{"compound": "SiO₂(101) surface (α-cristobalite) bearing 4.9 OH/nm² as single silanols", "system": "reaction O-WF5* + SiH4 → O-WHF4* + SiH3F (ligand swap with a co-reactant; following O-H* + WF6 → O-WF5* + HF; the grafted W is bonded to one O of the surface), 1.63 nm² surface cell", "method": "r²SCAN+rVV10", "W-H bond length of the newly formed bond in the product [Å]": 1.71}